Task: estimate the r2SCAN+D4 result for tetragonal HgBiO2I in P4mm.
Answer: energy of formation -0.81 eV per atom

Q: What does r2SCAN+rVV10 give for Y6PtCl10 in P-1?
A: The energy of formation is -2.30 eV per atom.

Task: estimate the r²SCAN result for orthorhombic Zr3P2S2 in Cmmm.
Answer: energy of formation -1.62 eV per atom

Task: estimate the optB86b-vdW result for BaSnTeSe in P4/nmm.
Answer: energy of formation -1.18 eV per atom

Q: What does r²SCAN give for orthorhombic AlNbB in Cmcm?
A: The energy of formation is -0.58 eV per atom.

Task: estimate the r²SCAN result for hexagonal ThTeS in P-62m.
Answer: energy of formation -1.88 eV per atom

Q: What does r²SCAN give for tetragonal Zn7Cu3Ni12RbTe2 in P4/mmm?
A: The energy of formation is -0.22 eV per atom.

Q: What does r²SCAN give for rhombohedral CoCaO2 in R-3m?
A: The energy of formation is -2.09 eV per atom.

Q: What does r²SCAN give for orthorhombic Pd5Ni6Ge6 in Amm2?
A: The energy of formation is -0.34 eV per atom.

Task: estimate the r2SCAN+rVV10 result for tetragonal cadmium thioaluminate in I-42m.
Answer: energy of formation -1.14 eV per atom

Task: estimate the r²SCAN result for rhombohedral Al2Sr2C2O in R-3m.
Answer: energy of formation -1.00 eV per atom

Q: What does r²SCAN give for monoclinic Co3Sr4O10 in P21/c?
A: The energy of formation is -2.15 eV per atom.

Task: estimate the r²SCAN result for monoclinic Fe2La3Sb6 in P21/m.
Answer: energy of formation -0.80 eV per atom

Task: estimate the r²SCAN result for rhombohedral PdMn3Ge4 in R3.
Answer: energy of formation -0.11 eV per atom

Q: What does r²SCAN give for monoclinic Nb7Sn3O20 in C2/c?
A: The energy of formation is -2.60 eV per atom.

Q: What does HSE give for Ag2BiBrClF3 in P-1?
A: The energy of formation is -1.48 eV per atom.

Q: What does r²SCAN give for triclinic Zr24AsO47 in P1?
A: The energy of formation is -3.62 eV per atom.

Task: estimate the r2SCAN+rVV10 result for trigonal VAl2Te4 in P-3m1.
Answer: energy of formation -0.56 eV per atom

Q: What does r²SCAN give for tetragonal Ru8Tl8O27 in P-4m2?
A: The energy of formation is -1.06 eV per atom.

Q: What does r²SCAN give for rhombohedral Zr3Sc8Na3S16 in R3m?
A: The energy of formation is -2.01 eV per atom.

Q: What does r²SCAN give for InAl2P3 in Cc?
A: The energy of formation is -0.62 eV per atom.

Q: What does r2SCAN+rVV10 give for rhombohedral YTlS2 in R-3m?
A: The energy of formation is -1.74 eV per atom.

Task: estimate the r²SCAN result for tetragonal scandium nickel borocarbide in I4/mmm.
Answer: energy of formation -0.54 eV per atom

Task: estimate the r²SCAN result for trigonal MoTiMgO6 in P312.
Answer: energy of formation -2.67 eV per atom